DFT results

crystal  space group  method  ρ(300 K) for 8 nm × 8 nm wire [μΩ-cm]
TaMoN  P4/nmm  DFT-PBEsol  22.7
CaBN  C2/m  DFT-PBEsol  20.6
La2ScBi3Te2  I4/mmm, #139  DFT-PBEsol  37.6
Hf2P3Se  P4mm, #99  DFT-PBEsol  37.3